r²SCAN predicts that orthorhombic Ru<sub>2</sub>N [Pnnm, no. 58] has a DOS within ~0.4 eV of E<sub>F</sub> of 0.827 states/eV per atom and a maximum phonon frequency at Γ (simulation cell) of 636.1 1/cm.